Calculated properties

With HSE06@PBE, we obtain for a free-standing 2D crystal of AlGaIn2S3Se (remark: doubtful) an E_vac − E_VBM of 6.71 eV. Calculations on the (010) surface of NaC [Immm] (16.2 Å film) with r2SCAN yield an E_vac − E_VBM of 5.40 eV. With AM05, we obtain for the (001) surface of KAuS3 [C2/c] (10.3 Å film) an E_vac − E_VBM of 4.54 eV. With HSE06, we obtain for monoclinic Br2H2O2PbSr(0 1 0) [Cm] (10.1-Å-thick slab) an E_vac − E_VBM of 6.24 eV. Calculations on a free-standing 2D crystal of rhombohedral CaI2 (calcium iodide) [R-3m] (4 monolayers) with PBEsol+D3(BJ) yield an E_vac − E_VBM of 6.62 eV. Calculations on orthorhombic Ca2CdSb2(0 0 1) [Pnma] (8.7-Å-thick slab) with HSE03 yield an E_vac − E_VBM of 3.39 eV. Calculations on orthorhombic CCs(0 1 0) [Pnma] (7.4-Å-thick slab) with r2SCAN (remark: doubtful: the cells may differ in a second way, such as a distortion that only some of them made, so their differences needn't come from the stated change) yield an E_vac − E_VBM of 2.98 eV. With r2SCAN, we obtain for the (100) surface of Ga2Al3Sb5 [I-4m2] (6.5 Å film) an E_vac − E_VBM of 5.01 eV. With PBEsol, we obtain for tetragonal LiNaTe(1 0 0) [P4/nmm] (11.2-Å-thick slab) an E_vac − E_VBM of 4.63 eV. With HSE12s, we obtain for rhombohedral Cl6CsRe(11-20) [R-3] (4.7-Å-thick slab) (remark: doubtful: this k-mesh is coarse for a metal) an E_vac − E_VBM of 7.64 eV. With HSE06, we obtain for rhombohedral AgCuF6(10-10) [R-3] (6.1-Å-thick slab) an E_vac − E_VBM of 10.01 eV. With vdW-DF2, we obtain for the (1 0 0) surface of tetragonal AlNbO4 (aluminum niobate) [I4_1md] (9.7-Å-thick slab) an E_vac − E_VBM of 7.73 eV. Calculations on polar orthorhombic zirconia(1 1 0) (7.3-Å-thick slab) with r2SCAN+D3(BJ)-ATM yield an E_vac − E_VBM of 6.00 eV. Calculations on the (010) surface of In2Al2AsSb3 [P1] (11.0 Å film) with HSE12s yield an E_vac − E_VBM of 5.14 eV. With PBEsol, we obtain for the (100) surface of Be2Pr2GeO7 [P-421m] (3.8 Å film) (remark: not the ground state) an E_vac − E_VBM of 3.10 eV. With HSE06, we obtain for the (100) surface of Ga3PAs2 [C2] (11.8 Å film) an E_vac − E_VBM of 5.47 eV. Calculations on the (001) surface of Ba3GeO [Pnma] (11.2 Å film) with HSE06 yield an E_vac − E_VBM of 1.79 eV. Calculations on a free-standing 2D crystal of monoclinic CoIS [C2/m] (2 monolayers) with HSE06 yield an E_vac − E_VBM of 5.65 eV. With HISS, we obtain for trigonal Al4As3P(11-20) [P3m1] (9.9-Å-thick slab) an E_vac − E_VBM of 6.26 eV. With HSE06, we obtain for cadmium at the gallium position (Cd_{Ga}) in a sheet of FGaS (1 of 12 replaced) an E_vac − E_VBM of 9.04 eV. With HSE06, we obtain for the (1 0 0) surface of tetragonal MgSO4 (magnesium sulfate) [I-4] (5.2-Å-thick slab) an E_vac − E_VBM of 9.46 eV. Calculations on the (0 1 0) surface of monoclinic La2S3 (lanthanum sulfide) [C2/m] (18.9-Å-thick slab) with HISS yield an E_vac − E_VBM of 5.88 eV. With r2SCAN+rVV10+SOC, we obtain for a free-standing 2D crystal of trigonal Br6Li2Th [P-31m] (layer number N = 1) an E_vac − E_VBM of 7.79 eV. Calculations on hexagonal AuPSr(11-20) [P-6m2] (6.4-Å-thick slab) with r2SCAN+SOC yield an E_vac − E_VBM of 3.84 eV. With PBEsol+D3, we obtain for monoclinic AlGa4N3P2(1 0 0) [C2] (15.4-Å-thick slab) an E_vac − E_VBM of 5.41 eV. With HSE06@PBE, we obtain for a sheet of SnGeSSe [P21/m] (2 layers) an E_vac − E_VBM of 5.01 eV. Calculations on rhombohedral O12Y4Zr3(0001) [R-3] (8.8-Å-thick slab) with HSE06 yield an E_vac − E_VBM of 7.74 eV. With HSE06, we obtain for the (110) surface of BaSiF6 [Fm-3m] (9.0 Å film) an E_vac − E_VBM of 8.76 eV. Calculations on the (0 1 0) surface of monoclinic PbHfO3 (lead hafnate) [P2_1/m] (5.1-Å-thick slab) with LAK yield an E_vac − E_VBM of 5.79 eV. Calculations on the (110) surface of FrRbMnF6 [F-43m] (9.4 Å film) with HSE06 yield an E_vac − E_VBM of 9.28 eV. With PBEsol, we obtain for monoclinic Cu2SSe3SiZn(0 1 0) [Cm] (7.7-Å-thick slab) an E_vac − E_VBM of 5.39 eV. Calculations on the (1 0 0) surface of orthorhombic NaIO3 (sodium iodate) [Pnma] (12.8-Å-thick slab) with HSEsol yield an E_vac − E_VBM of 7.95 eV.